Simulation summary

| formula | symmetry | system | theory | remark | result |
|---|---|---|---|---|---|
| trigonal Hf2SeTe3 | P-3m1, no. 164 | antimony substitutional on selenium (SbSe), sublattice concentration 1/6 | rev-vdW-DF2 | - | calculated gap between the highest occupied and lowest unoccupied levels 0.000 eV |
| tetragonal Fe5Ir(101) surface | P4/mmm, no. 123 | thickness t = 8.0 Å | HSE06 | doubtful: it includes the strain energy of another functional's geometry | surface formation energy 2.23 J m-2 |